DFT results

- CuRh2F11 (Iba2): r2SCAN+rVV10 volume 13.7 Å3/atom
- tetragonal TiPt5Si (P4/mmm, no. 123): DFT-r2SCAN bulk resistivity times mean free path along the axis where the product is largest 38.8 ×10⁻¹⁶ Ω m²